Computed values

| Formula | Symmetry | Functional | max. atomic moment [Bohr magnetons] | Spontaneous magnetization [T] | Magnitude of the spin polarisation P at the Fermi energy [%] | Lowest energy among non-FM spin configurations, referenced to FM [meV per magnetic atom] |
|---|---|---|---|---|---|---|
| YScFe4 | F-43m | r²SCAN | 2.54 | 0.89 | 64 | 108 |